* gaseous FeF2(CO)4, name: tetracarbonyldifluoroiron: PBE0-D3(BJ)//ωB97X-D3(BJ) (remark: a ground state's spin is unsure) E_elec(quintet) − E_elec(singlet) 0.13 eV
* gaseous Mn(EtCp)2⁻, singlet, anion of: bis(ethylcyclopentadienyl)manganese: B2GP-PLYP-D3(BJ)//ωB97X-D3(BJ) E_elec(quintet) − E_elec(singlet) 1.51 eV
* gaseous RuCl4, name: ruthenium tetrachloride: PBE0-D3(BJ)//ωB97X-D3(BJ) (remark: a ground state's spin is unsure) E_elec(quintet) − E_elec(singlet) 0.08 eV, electronic energy difference (triplet minus singlet) 0.22 eV
* gaseous FeCl(CO)4⁺, singlet, cation of: tetracarbonylchloroiron: r2SCAN-D4//ωB97X-D3(BJ) (remark: a ground state's spin is unsure) E_elec(quintet) − E_elec(singlet) 1.06 eV, electronic energy difference (triplet minus singlet) 0.70 eV